Simulation summary

Calculations on migration of the aluminum vacancy in trigonal AlGaN2 [#156] (ion charge: 3, path: the easiest) with HSE06 on a learned potential's paths yield a migration barrier of 2.39 eV.
Calculations on a barium-site vacancy in orthorhombic AgBaLaSSe2 [#63] with DD-RSH-CAM yield a transition level above valence band (0/-2) of 0.58 eV and a transition level below conduction band (0/-2) of 2.03 eV.
With DFT (r2SCAN), we obtain for cubic B16Ir19Mg10 (100) [#217] (Mg-terminated, with Mg2B4 beneath) a work function of 4.46 eV.
With r²SCAN with HSE06 band edges, we obtain for magnesium at the lanthanum position in orthorhombic InLaO4Sr [#29] (under the most favorable growth conditions for the defect) a formation energy with Fermi level in mid gap of 1.04 eV.